| Formula | System | Theory | Remark | Shortest bond length Si-F [Å] | Longest bond length Si-F [Å] | Bond length Si-O (to the surface) [Å] | Height above the adsorbate-free surface's top heavy atom [Å] |
|---|---|---|---|---|---|---|---|
| bare, unpassivated (-111) surface of the monoclinic polymorph of ZrO<sub>2</sub> | Si atom (bonded to 4 F, and to O of the surface) of intact adsorbed SiF4, at a coverage of 0.75/nm² | r²SCAN+rVV10 | at best metastable, as a reacted form is lower | 1.58 | 1.80 | 1.64 | 1.3 |